When orthorhombic ordered Sn0.5Si0.5O2 (Cmmm) (under biaxial strain of +3% in the (001) plane) is calculated with PBEsol, the lowest zone-center optical phonon frequency (negative if imaginary) is 151.5 cm⁻¹, the ⟨ε_∞⟩ is 4.226 and the directionally averaged long-wavelength refractive index is 2.056.